First-principles data

Hg$_{2}$As$_{3}$Br in C2/c, No. 15, self-trapped hole polaron by r2SCAN+rVV10 (remark: no self-trapped carrier was found) → trapping energy 0.00 eV
BaCaMgSbP in Cmc2$_{1}$, No. 36, self-trapped electron polaron by r2SCAN+rVV10 (remark: no self-trapped carrier was found) → trapping energy 0.00 eV
Zn$_{2}$SnSe$_{4}$ in I$\bar{4}$, No. 82, self-trapped hole polaron by r2SCAN+rVV10 (remark: no self-trapped carrier was found) → trapping energy 0.00 eV
delta-GeS$_{2}$, self-trapped hole polaron by r2SCAN+rVV10 (remark: no self-trapped carrier was found) → trapping energy 0.00 eV
kyanite-type Al$_{2}$GeO$_{5}$, self-trapped hole polaron by r²SCAN → trapping energy 0.68 eV, level above valence band 1.89 eV, distortion energy 1.21 eV, hopping barrier 0.42 eV
Rb$_{2}$ZnH$_{4}$ in Pnma, No. 62, self-trapped electron polaron by r²SCAN (remark: no self-trapped carrier was found) → trapping energy 0.00 eV
CaY$_{2}$O$_{4}$ in Cmcm, No. 63, self-trapped electron polaron by r²SCAN (remark: no self-trapped carrier was found) → trapping energy 0.00 eV
alpha-NaFeO2-type SrHfN$_{2}$, self-trapped electron polaron by r²SCAN (remark: no self-trapped carrier was found) → trapping energy 0.00 eV
LiNbO3-type MgTiO3 in R3c, self-trapped electron by r²SCAN → trapping energy 0.50 eV, level below conduction band 1.36 eV, distortion energy 0.86 eV, hopping barrier 0.09 eV
LaBi$_{3}$Se$_{6}$ in P2$_{1}$/m, No. 11, self-trapped hole polaron by r2SCAN+rVV10 (remark: no self-trapped carrier was found) → trapping energy 0.00 eV
Mg$_{2}$VN$_{3}$ in Cmc2$_{1}$, No. 36, self-trapped electron polaron by r²SCAN → trapping energy 0.04 eV, level below conduction band 0.47 eV, distortion energy 0.43 eV
Sr$_{2}$NbN$_{3}$ in C2/c, No. 15, self-trapped electron polaron by r²SCAN → trapping energy 0.20 eV, level below conduction band 0.60 eV, distortion energy 0.40 eV
Y$_{2}$ZnO$_{4}$ in C2/m, No. 12, self-trapped hole polaron by r²SCAN → trapping energy 0.57 eV, level above valence band 1.95 eV, distortion energy 1.38 eV
corundum-type Ga$_{2}$O$_{3}$, self-trapped hole polaron by r²SCAN → trapping energy 0.56 eV, level above valence band 1.81 eV, distortion energy 1.25 eV
ordered BeSe$_{0.5}$S$_{0.5}$ in I$\bar{4}$2d, No. 122, self-trapped electron polaron by r²SCAN (remark: no self-trapped carrier was found) → trapping energy 0.00 eV
Na$_{3}$BP$_{2}$ in P2$_{1}$/c, No. 14, self-trapped electron polaron by r²SCAN → trapping energy 0.22 eV, level below conduction band 1.20 eV, distortion energy 0.98 eV
Sr$_{3}$SnAs$_{4}$ in Pnma, No. 62, self-trapped hole polaron by r2SCAN+rVV10 (remark: no self-trapped carrier was found) → trapping energy 0.00 eV
ordered ZnGe$_{0.5}$Si$_{0.5}$P$_{2}$ in I$\bar{4}$, No. 82, self-trapped electron polaron by r²SCAN (remark: no self-trapped carrier was found) → trapping energy 0.00 eV
Mg$_{6}$SeS$_{5}$ in C2/m, No. 12, self-trapped electron polaron by r²SCAN (remark: no self-trapped carrier was found) → trapping energy 0.00 eV
YP$_{5}$O$_{14}$ in C2/c, No. 15, self-trapped hole polaron by r²SCAN → trapping energy 1.08 eV, level above valence band 2.59 eV, distortion energy 1.51 eV
SbOF$_{3}$ in P$\bar{1}$, No. 2, self-trapped electron polaron by r2SCAN+rVV10 → trapping energy 0.56 eV, level below conduction band 2.45 eV, distortion energy 1.89 eV, hopping barrier 0.55 eV
As2Se3 in P-1, self-trapped electron by r2SCAN+rVV10 (remark: no self-trapped carrier was found) → trapping energy 0.00 eV
ordered Mg$_{0.5}$Cd$_{0.5}$Te in Pmn2$_{1}$, No. 31, self-trapped hole polaron by r2SCAN+rVV10 (remark: no self-trapped carrier was found) → trapping energy 0.00 eV
ordered CuAlTe$_{0.5}$Se$_{1.5}$ in C2, No. 5, self-trapped electron polaron by r²SCAN (remark: no self-trapped carrier was found) → trapping energy 0.00 eV